First-principles data

## (100) CuFeSb surface (space group P4/nmm), d_slab = 5.8 Å
DFT-HSE06 results
theoretical bandgap energy: 0.00 eV

## TaTiSi (space group P4/mbm)
DFT-PBEsol results
theoretical bandgap energy: 0.00 eV

## Hf3RhS6 (space group R-3)
DFT-HSE06 results
theoretical bandgap energy: 0.00 eV

## Sc3RhNi2Sn3, (10-10) thin film, around 13 Å in thickness, indices relative to the ordered structure's axes, outermost Sc exchanged for Ti
DFT-PBEsol results
theoretical bandgap energy: 0.00 eV

## SiS (space group Cmc21), 2D form, 1 ML
HSE06+D3 results
theoretical bandgap energy: 1.08 eV

## (0001) MnNi3 surface (space group P63/mmc), d_slab = 8.1 Å
DFT-r2SCAN results
theoretical bandgap energy: 0.00 eV
measured: bulk MnNi3 (ordered fcc, Pm-3m): band gap 0 eV (metallic, no gap)

## (111) L12 TaRh3 surface, d_slab = 13.3 Å
optPBE-vdW results
theoretical bandgap energy: 0.00 eV

## Ta2Nb5 (space group R-3m)
DFT-HSE06 results
theoretical bandgap energy: 0.00 eV

## ordered Ba0.5Sr0.5La4Mg (space group I4/mmm)
DFT-HSE06 results
theoretical bandgap energy: 0.00 eV

## (010) SrAu2SiSe4 surface (space group I222), d_slab = 19.3 Å
DFT-PBEsol results
theoretical bandgap energy: 0.79 eV

## (010) Co4Pt3Ni surface (space group Immm), d_slab = 5.6 Å
DFT-HSE06 results
theoretical bandgap energy: 0.00 eV

## (100) Mo2Rh2Pt5 surface (space group C2/m), d_slab = 8.2 Å
DFT-r2SCAN results
theoretical bandgap energy: 0.00 eV

## (010) Ba2Al surface (space group C2/m), d_slab = 4.5 Å
DFT-PBEsol results
theoretical bandgap energy: 0.00 eV

## Pd4AuIn (space group C2/m), (010) surface, 7.8 Å film
MVS results
theoretical bandgap energy: 0.00 eV

## Pd5SnTeSe (space group Cmmm)
r2SCAN+D3(BJ) results
theoretical bandgap energy: 0.00 eV

## Hf2Zr6SiCN4 (space group C2)
DFT (LDA) results
theoretical bandgap energy: 0.00 eV

## (0001) Mg4PdAu2 surface (space group R-3m), d_slab = 14.6 Å
DFT (LDA) results
theoretical bandgap energy: 0.00 eV

## (101) CdO surface (space group I4/m), d_slab = 10.4 Å
DFT-HSE06 results
theoretical bandgap energy: 2.08 eV
measured: bulk CdO (Fm-3m): optical gap 2.5 eV

## CoSeS (space group P213)
DFT-HSE06 results
theoretical bandgap energy: 0.00 eV

## TiTaNb2C3 (space group R3m)
HSE03 results
theoretical bandgap energy: 0.00 eV

## TaV2Mn3 (space group P4/mmm)
SG4 results
theoretical bandgap energy: 0.00 eV

## (11-20) ordered Cd0.8Zn0.2S surface (space group R3m), d_slab = 8.1 Å
DFT-HSE06 results
theoretical bandgap energy: 2.76 eV

## (10-10) La3AuAl3Si2 surface (space group P-62m), d_slab = 18.7 Å
HISS results
theoretical bandgap energy: 0.00 eV

## (11-20) RbMoTeO6 surface (space group P312), d_slab = 8.0 Å
TM results
theoretical bandgap energy: 0.00 eV